{"formula": "3C-SiC", "sg": "No. 216", "case": "Cr_{Si} defect, net spin 1 μB at charge +1 and 2 μB at charge 0", "xc": "DFT-r2SCAN", "remark": "such values missed their lab check", "PL band width W(0 K) for electron capture by the +1 state [eV]": 0.40}
{"formula": "monoclinic HfO2", "case": "H_{i}–Mg_{Hf} complex, net spin 1 μB at charge -2 and 0 μB at charge -3, in a metastable form at charge -2", "xc": "HISS", "remark": "one charge is never the lowest (negative U); the pair isn't bound at some charges; one vibration describes it poorly; the host also self-traps holes; such values missed their lab check", "PL band width W(0 K) for hole capture by the -3 state [eV]": 0.51}